Sn3N4 [I-43d, No. 220] by r2SCAN (remark: doubtful) → hole conductivity effective mass (directional harmonic mean) 1.326 m0
ordered Ge0.25Si0.75C [Cm, No. 8] by r2SCAN → hole conductivity effective mass (directional harmonic mean) 0.630 m0
HfGeZrTiO8 [I-4, No. 82], +1.6% biaxial strain in the (001) plane by PBEsol → hole conductivity effective mass (directional harmonic mean) 2.188 m0, strain energy 7.438 meV/atom, average of the two in-plane principal stresses (tension taken as positive) 7.352 GPa
ZrO2 [P42/nmc, No. 137] by LDA+U (remark: doubtful) → hole conductivity effective mass (directional harmonic mean) 1.507 m0
TaAg2SbO6 [R-3, No. 148] by PBE → hole conductivity effective mass (directional harmonic mean) 1.946 m0
theta-Al2O3, at 2.5 GPa by PBEsol (remark: doubtful) → hole conductivity effective mass (directional harmonic mean) 3.840 m0
MnBr2 [C2/m, No. 12] by rVV10 (remark: doubtful) → hole conductivity effective mass (directional harmonic mean) 1.424 m0
SnSrO3 [Cmmm, No. 65], on the lattice of SrTiO3 by PBEsol (remark: doubtful) → hole conductivity effective mass (directional harmonic mean) 0.920 m0
ordered In0.75Ga0.25S, freestanding sheet, -1% biaxial strain in its plane by PBE+D3 → hole conductivity effective mass (directional harmonic mean) 2.716 m0
ordered Si2.5Ge0.5N4 [Cc, No. 9], -2.4% uniaxial strain along [100] by PBEsol (remark: doubtful) → hole conductivity effective mass (directional harmonic mean) 1.424 m0
LuLaO3 [R-3c, No. 167] by PBE → hole conductivity effective mass (directional harmonic mean) 0.922 m0
GeSi2 [Cm, No. 8], at 2 GPa by AM05 → hole conductivity effective mass (directional harmonic mean) 0.192 m0
WPb3O5BrCl [Cmcm, No. 63], -1% biaxial strain in the (010) plane by r2SCAN → hole conductivity effective mass (directional harmonic mean) 0.803 m0, strain energy 1.199 meV/atom, average of the two in-plane principal stresses (tension taken as positive) -1.002 GPa
ordered ZnS0.2Se0.8 [R3m, No. 160], +0.5% biaxial strain in the (0001) plane by PBEsol → hole conductivity effective mass (directional harmonic mean) 0.247 m0, strain energy 0.234 meV/atom
MgZnO2 [P-3m1], +2.4% uniaxial strain along [11-20], other dimensions held by r2SCAN+D3(BJ)-ATM → hole conductivity effective mass (directional harmonic mean) 1.333 m0, strain energy 5.381 meV/atom, longitudinal stress in uniaxial tension (+) or compression (−) 7.420 GPa
SnCdZn2O4 [P1] by PBE → hole conductivity effective mass (directional harmonic mean) 1.490 m0
Sc2Ge2Se5, freestanding sheet by PBE (remark: doubtful) → hole conductivity effective mass (directional harmonic mean) 0.475 m0
ordered Ge0.25Si0.75O2 [P-4, No. 81], +3% uniaxial strain along [100], other dimensions held by GLLB-SC (remark: doubtful) → hole conductivity effective mass (directional harmonic mean) 4.973 m0
defect chalcopyrite ZnGa2S4 [I-4] by PBEsol → hole conductivity effective mass (directional harmonic mean) 0.427 m0
AlIn2Sc2N5 [C2/m, No. 12] by r2SCAN → hole conductivity effective mass (directional harmonic mean) 0.722 m0
ordered Hf0.5Zr0.5O2 [Cmmm, No. 65] by PW91 → hole conductivity effective mass (directional harmonic mean) 2.041 m0
Sn2Ge2SeTe3 [Cm, No. 8], -2% uniaxial strain along [001] by PBE (remark: doubtful: the gap is so narrow that the bands may be inverted) → hole conductivity effective mass (directional harmonic mean) 0.251 m0
Al2In4P3Sb3 [Cm, No. 8] by LDA (remark: doubtful: the gap is so narrow that the bands may be inverted) → hole conductivity effective mass (directional harmonic mean) 0.084 m0
8H-SiC, -1.5% uniaxial strain along [11-20] by optB88-vdW → hole conductivity effective mass (directional harmonic mean) 0.694 m0; vs experiment: unstrained SiC (α, hexagonal, P63mc): hole mass = 1 m_e
Mg2Zn3O5 [R3m], -2% uniaxial strain along [0001] by PBE → hole conductivity effective mass (directional harmonic mean) 0.821 m0, strain energy 2.946 meV/atom, longitudinal stress in uniaxial tension (+) or compression (−) -3.449 GPa
ScGaP2O8 [P-4], -1% biaxial strain in the (001) plane by r2SCAN (remark: doubtful) → hole conductivity effective mass (directional harmonic mean) 6.114 m0
Ti2PbSrO6 [Imm2, No. 44], -1.5% uniaxial strain along [001] by PBE (remark: doubtful) → hole conductivity effective mass (directional harmonic mean) 1.429 m0
cubic SrTiO3 [Pm-3m], +1.5% uniaxial strain along [111] by PBE → hole conductivity effective mass (directional harmonic mean) 1.182 m0, strain energy 2.164 meV/atom, longitudinal stress in uniaxial tension (+) or compression (−) 3.944 GPa
Lu3GaO6 [R3, No. 146], on the lattice of GaSc3O6 by r2SCAN (remark: doubtful) → hole conductivity effective mass (directional harmonic mean) 4.067 m0
HfZrN2O [Cm] by LDA → hole conductivity effective mass (directional harmonic mean) 0.842 m0
ordered Sn0.2Si0.8C [P3m1, No. 156], +1.5% biaxial strain in the (0001) plane by r2SCAN → hole conductivity effective mass (directional harmonic mean) 0.592 m0
Ca3AsI3 perovskite by PBEsol → hole conductivity effective mass (directional harmonic mean) 0.311 m0, modulus of rigidity (Hill average) 20.49 GPa, modulus of elasticity (Hill average) 50.98 GPa, stiffness matrix element C11 79.17 GPa, stiffness matrix element C12 10.14 GPa